We ran rev-vdW-DF2//r2SCAN+rVV10 on MoO2Br2 adsorbed on a full inhibitor layer of acetic acid (bound by AcOH → C2H3O* + O* + ½ H2; 3.9 per nm²), less one molecule per cell, on bare Mo(110) (1.54 nm² cell) (remark: not checked against measurements) and found that its molecular adsorption energy (negative if bound) is -2.64 eV.
When Mo(CO)6 adsorbed on a full inhibitor layer of trimethoxy(phenyl)silane (bound by SiPh(OMe)3 + H* → SiC8H11O2* + CH4O; 2.1 per nm²) on amorphous SiO2 film surface with an areal OH density of 4.1/nm² (1.45 nm² cell) is calculated with HSE06-D3(BJ)//r2SCAN+rVV10 (remark: not checked against measurements; one patch of a glass that a learned potential made; the slab has a lower form), the molecular adsorption energy (negative if bound) is -0.69 eV.